Within r2SCAN, SnGa₃In₄Ba₂ (No. 115) is found to have an E_form of -0.47 eV atom⁻¹. Ga₄Zn₄Mg₃ (No. 71) was studied in r2SCAN, where its reflectance at 450 nm equals 74 %, its reflectance at 550 nm equals 76 %, its reflectance at 633 nm equals 73 % and its reflectance at 650 nm equals 72 %.